Calculated properties

- a-In–Ga–Zn–O with cation ratio In:Ga:Zn = 1:4:1, Ga atom (bonded to 4 O; 3.61 Å from the defect) at an O vacancy (charge 0; the missing O was bonded to 1 In and 3 Ga; nearest metals Ga at 1.5 Å, Ga at 2.0 Å, Ga at 2.4 Å, In at 2.5 Å and Ga at 3.2 Å): HSE06 on r2SCAN geometries (remark: such values missed their lab check; a learned potential made the glass) C_Q(⁷¹Ga) 28.6 MHz
- carbon (C) (#227), carbon self-interstitial, spin state with total moment 1 μB for defect charge +1 and 0 μB for defect charge 0: DFT (r2SCAN) (remark: the spin is unsure; may be a broken-symmetry spin state; this method missed its lab check) (+1/0) thermodynamic transition level above the valence band edge 0.58 eV, donor ionization energy (+1/0) 3.78 eV
- copper (Cu) (#225), atomic Br adsorbate on the (100)-oriented surface, (9 -1 1) vicinal without reconstruction, 11.4 Å wide terraces separated by steps running along [011], Br–Br spacing 7.6 Å parallel to the steps: r2SCAN+rVV10 on rescaled PBEsol geometries (remark: this method missed its lab check; the binding is too near zero to tell its sign) E_terrace − E_step (total energies at the most stable site of each kind, positive if the step is preferred) 0.03 eV, change in step energy per unit length on moving Br from the terrace to the step -4 meV/Å, log10 of the step-to-terrace site occupancy ratio (most stable site of each, dilute Boltzmann estimate at 25 °C) 0.5, log10 of the step-to-terrace site occupancy ratio (most stable site of each, dilute Boltzmann estimate at 200 °C) 0.3, log10 of the step-to-terrace site occupancy ratio (most stable site of each, dilute Boltzmann estimate at 400 °C) 0.2
- α-In2Se3-type Ga2O3 monolayer, in a form that is polar, but stacked as AbBaC, on its own relaxed lattice: r2SCAN+rVV10 (remark: not checked against measurements) energy difference ΔE with respect to the polar phase 2.29 meV per 5-atom cell
- the gas-phase silylation Mo((CH3)3CN)2Cl2 + SiH4 → Mo((CH3)3CN)2(SiH3)Cl + HCl: ωB97M-V//ωB97X-D3(BJ) (remark: not checked against measurements) activation enthalpy at 298 K relative to the separated reactants on the singlet surface 133.1 kJ mol⁻¹
- ruthenium aluminide (RuAl) (#221), beryllium diffusion via vacancies, replacing aluminum, with an aluminum-site vacancy as its partner: RPBE on r2SCAN geometries (remark: not checked against measurements; the vacancy wasn't relaxed in its final electronic state; in the lowest pair an atom of Ru has filled the Al vacancy and left its own site empty) vacancy–solute binding energy, positive for attraction 0.06 eV
- wz-ZnO with Si and compensating vacancies on 2.08% and 2.08% of the cation lattice sites, respectively, zero pressure, single Zn46SiO48 SQS realization, uniform (no nucleation or domain walls) switching through the layered hexagonal structure: DFT-LDA (remark: not checked against measurements) energy barrier for polarization reversal 111.2 meV per formula unit, ΔE between final and initial polarization states, E_final − E_initial, with dopants kept on their original sites 0.0 meV per formula unit, switched charge density along c divided by two (P_s) 88.2 μC/cm2
- interstitial O near the Al2SiO5/GaN(0001) interface, 3.1 Å into the amorphous Al2SiO5 from interface 2, the N face, (000-1), of GaN against Al2SiO5, bonded to 1 Al + 1 O at charge +1, bonded to 1 Al + 1 Si at charge -2: DFT (r2SCAN) (remark: one site in one model; a metastable level in HSE06; the defect moves or rebonds away from this site; the same calculation in HSE06 missed its lab check) thermodynamic charge transition level ε(0/-1) referenced to the GaN valence band maximum 1.37 eV